Compound & Case & Functional & Remark & Result \\
\hline
clean Si(100)-p(2×2) surface with asymmetric dimers & surface Si atom (bonded to 4 Si, and to Zr of the adsorbate; 1.5 Å below the adsorbate-free surface's top heavy atom) beside reacted ZrCl4 (split into Cl2Zr (on Si) and 2 × Cl (on Si)), adsorbate coverage of 0.85 per nm² & r²SCAN on r²SCAN+rVV10 geometries & other products may be lower & Bader charge of Si (ground state) -0.28 e; Bader charge of Si (with the core hole, counting its charge) -1.43 e \\
amorphous SiO2 with 4.1 OH per nm² & etch step (*O)2Si(OH)2 + HF(g) → (*O)SiF(OH)2 + *OH (HF breaking the Si-O back bond, with a neighbouring group of the surface as the proton's relay), at a site where one Si atom starts bonded to O at 1.60, O at 1.63, O at 1.64, O at 1.64 Å, 1.45 nm² cell & ωB97M-V//r²SCAN+rVV10 & not checked against measurements; one patch of a glass that a learned potential made; one site of one small amorphous model; the surface is metastable, as it has a lower form & adsorption energy before reaction (negative if bound) -0.64 eV; reaction energy (from the separated reactants to the product) -0.56 eV; reaction energy (from the separated reactants to the product, at the best site found) -0.76 eV \\
hydroxylated w-ZnO(0001) with a bridging OH coverage of 5.6 nm⁻² & C atom (in C2H5Zn; bonded to 3 H and C) of the adsorbed product of the step O-H* + ZnEt2 → O-ZnEt* + C2H6, adsorbate coverage of 0.92 per nm² & r²SCAN+rVV10 & the slab has an unscreened polarization field; the product may have lower forms & shortest bond length C-H 1.09 Å; longest bond length C-H 1.10 Å; bond length C-C 1.53 Å; height above the adsorbate-free surface's top heavy atom 2.1 Å \\
CHC* → C2* + H* on the Si-terminated TaSi$_2$(10$\bar{1}$2) surface & - & r²SCAN+rVV10//rev-vdW-DF2 & the same calculation in rev-vdW-DF2 missed its lab check & activation barrier from the adsorbed reactant 1.86 eV \\